the tetragonal Cu$_{2}$CdTiS$_{4}$ (100) surface in I-42m (10.9 Å thick layer) was studied in DFT-r2SCAN, where its ionization potential equals 6.5 eV.
the fcc Co (111) surface (12.0 Å thick layer) was studied in DFT (LDA), where its magnetic moment equals 1.7 μB/atom.